Calculated properties

DD-RSH-CAM predicts that Ir replacing Pb in galena (lead sulfide) (remark: this method missed its lab check) has a highest stable charge of 1 e and a lowest stable charge of 0.00 e.
DD-RSH-CAM gives a Cl interstitial defect in paraguanajuatite (bismuth selenide) (remark: a lower state may be missing; this method missed its lab check) a highest stable charge of 1 e.